DFT results

Calculations on tetragonal MnCo₄Al₅ in P4/mmm, #123 ([100] axis strained uniaxially by +0.75%) with PBEsol yield a magnetic moment of 0.18 μB per atom. Calculations on tetragonal CsK₂MnSe₄ in I4̄2m, #121 with r2SCAN yield a magnetic moment of 0.25 μB per atom. Calculations on orthorhombic FeCoPtPd in Pmmm, #47 with PBEsol yield a magnetic moment of 1.37 μB per atom. With LDA, we obtain for tetragonal FeV₂Si₂ in P4/mbm, #127 a magnetic moment of 0.28 μB per atom. Calculations on tetragonal NiCo₆Ag in P4/mmm, #123 (at 3 GPa) with optPBE-vdW yield a magnetic moment of 1.32 μB per atom. Calculations on tetragonal LaCrCl₂F₄ in I4/mmm, #139 (biaxial ε∥ = -1%, (001) plane) with HSE06 yield a magnetic moment of 0.38 μB per atom. Calculations on cubic BaSrTiRuO₆ in F4̄3m, #216 ([111] axis strained uniaxially by +4.5%) with PBEsol yield a magnetic moment of 0.20 μB per atom. With MS-B86bl, we obtain for orthorhombic PdAu₂Fe₄ in Cmmm, #65 a magnetic moment of 1.67 μB per atom.